Calculated properties

Calculations on Ti2Ni3Si4 (Cmce) with DFT (r2SCAN) yield a ΔEf of -0.71 eV per atom.

With DFT (r2SCAN), we obtain for RhPt2 (Cmcm) a ΔEf of -0.02 eV per atom.

With DFT (r2SCAN), we obtain for UZrS3 (Pnma) a 6d-projected local density of states at the Fermi level per eV per uranium atom of 0.17, a 5f-projected local density of states at the Fermi level per eV per uranium atom of 0.88, a 4d-projected local density of states at the Fermi level per eV per zirconium atom of 0.61 and a 3p-projected local density of states at the Fermi level per eV per sulfur atom of 0.045.

Calculations on Ag3SiCl2F6 (C2/m) with DFT (r2SCAN) yield a plasma energy of 1.10 eV, an RMS Fermi velocity of 1.56 ×10⁵ m/s, a ρ0λ product of 67.8 ×10⁻¹⁶ Ω m², a minimum unscreened plasma frequency of 0.73 eV, a largest principal plasma frequency of 1.48 eV and a ρλ product along the best axis of 40.2 ×10⁻¹⁶ Ω m².

Calculations on RbBaPuCl6 (P-31c) with hybrid DFT (HSE06) yield a calculated Eg^dir of 3.70 eV.

Calculations on Ti5Au2C3 (R-3m) with DFT (r2SCAN) yield a ρλ along the worst axis of 19.8 ×10⁻¹⁶ Ω m².

Calculations on Rb2AsP2 (Fmmm) with r2SCAN+rVV10 yield an occupation n_3p per P atom of 3.8 and a DOS-weighted average of E − E_VBM over occupied P 3p states of -3.37 eV.

Calculations on KPtPaS3 (Cmcm) with DFT (r2SCAN) yield an energy spacing of the two uppermost valence bands of 0.00 eV.

Calculations on Sr5Pt2In (I4/mcm) with DFT (r2SCAN) yield a L* value of 78, a CIELAB a* of -2, a b* of 4 and a chroma in the CIE L*a*b* colour space of 4.

With DFT (r2SCAN), we obtain for Ca2Pd15Ag2 (R-3m) a ρλ along the worst axis of 16.1 ×10⁻¹⁶ Ω m².

With r2SCAN+rVV10 shifted to the HSE06 gap, we obtain for Sb2XeF14 (P-1) an energy at which direct absorption first reaches 1 per micrometre of 4.53 eV, a calculated absorption onset energy minus bandgap of 0.08 eV, an energy at which direct absorption first reaches 10 per micrometre of 5.83 eV, a direct optical absorption coefficient α at λ = 589 nm of 0.00 per μm and a limiting efficiency of a 0.5-micrometre-thick solar cell based on the direct absorption spectrum of 0.0 %.

With DFT (r2SCAN), we obtain for Ca3SiN3H (C2/c) a hole effective mass mh* at 34° to the [10−1] axis of 2.9 m_0, a hole effective mass mh* at 21° to the [101] axis of 8.2 m_0 and a hole effective mass along the b axis of 10 m_0.

With r2SCAN+U, we obtain for CaNi2RuO6 (R3) an occupation n_3d per Ni atom of 8.1, a DOS-weighted average of E − E_VBM over occupied Ni 3d states of -3.24 eV, an occupation n_4d per Ru atom of 5.5, a DOS-weighted average of E − E_VBM over occupied Ru 4d states of -4.08 eV, an occupation n_2p per O atom of 5.0 and a DOS-weighted average of E − E_VBM over occupied O 2p states of -3.15 eV.

With DFT (r2SCAN), we obtain for CaPtAgGa2 (P4/nmm) a reflectance at 450 nm of 63 %, a reflectance at 550 nm of 70 %, a reflectance at 633 nm of 70 % and a reflectance at 650 nm of 70 %.

With r2SCAN shifted to the HSE06 gap, we obtain for Ba3TiNb4O15 (Pc) a refractive index at 589 nm at 39° to the c axis of 2.22, a nb(589 nm) of 2.25 and an index of refraction at 39° to the a-axis for a wavelength of 589 nm of 2.26. In experiments on Ba3TiNb4O15 (P4bm), the refractive index is 2.332 (at 589.3 nm, in the basal plane, 298 K).

Calculations on Pa4OsRh3 (Pmm2) with DFT (r2SCAN) yield a mean Bader effective charge QB of Pa of 1.45 e, a mean Bader effective charge QB of Os of -1.58 e and a mean Bader effective charge QB of Rh of -1.41 e.

With DFT (r2SCAN), we obtain for Sc2CoPdGa4 (Amm2) a log-log slope of magnetic moment versus volume of 3.90 and a K of 113 GPa.

Calculations on Dy4O4Se3 (Amm2) with DFT (r2SCAN) yield a conduction-band density-of-states effective mass of 0.76 m_0, an effective DOS Nc (T = 300 K) of 1.7e+19 cm⁻³, a splitting between the lowest and second-lowest conduction bands of 1.38 eV, a hole effective mass of 0.64 m_0, a density of states effective mass of holes of 0.92 m_0 and a Nv at room temperature of 2.2e+19 cm⁻³.

With DFT (r2SCAN), we obtain for Ti4Ga2CN (P-3m1) a ΔEf of -1.09 eV per atom.

With r2SCAN+rVV10 shifted to the HSE06 gap, we obtain for C11H14ClNO2 (P2_1) an energy at which direct absorption first reaches 1 per micrometre of 5.23 eV, a calculated absorption onset energy minus bandgap of 0.13 eV, an energy at which direct absorption first reaches 10 per micrometre of 5.23 eV, a direct optical absorption coefficient α at λ = 589 nm of 0.00 per μm and a limiting efficiency of a 0.5-micrometre-thick solar cell based on the direct absorption spectrum of 0.0 %.

Calculations on HfTaSi (I4/mmm) with DFT (r2SCAN) yield a ΔEf of -0.70 eV per atom.

With DFT (r2SCAN), we obtain for TiMnRuSi (F-43m) a mean Bader effective charge QB of Ti of 1.34 e, a mean Bader effective charge QB of Mn of -0.03 e, a mean Bader effective charge QB of Ru of -1.19 e and a mean Bader effective charge QB of Si of -0.12 e.

With r2SCAN+rVV10, we obtain for NaTlPu2Cl8 (P2/m) an electron effective mass along the b axis of 32 m_0.

With r2SCAN+rVV10, we obtain for Sr6PoSe5 (C2/m) a Sr–Se nearest-neighbor distance of 3.06 Å and a Sr–Po nearest-neighbor distance of 3.28 Å.